First-principles data

With HSE06+D3(BJ), we obtain for V_Mo in the near-interface region of amorphous SiO2 on a MoS2 monolayer (interface 2, 3.1 Å into the single-layer MoS2, bonded to 6 S) (remark: one site in one model; the carrier is trapped on other atoms nearby; this method missed its lab check) a vertical -1 → -2 transition level above the valence band maximum of monolayer MoS2 of 1.65 eV, an ionic relaxation energy in charge state -2 after a vertical transition from charge state -1 of 0.12 eV, a vertical -2 → -1 transition level above the valence band maximum of monolayer MoS2 of 1.29 eV, an ionic relaxation energy in charge state -1 after a vertical transition from charge state -2 of 0.24 eV and an offset ΔQ of the potential energy minima in the configuration coordinate diagram, -1/-2 of 3.3 amu^½ Å.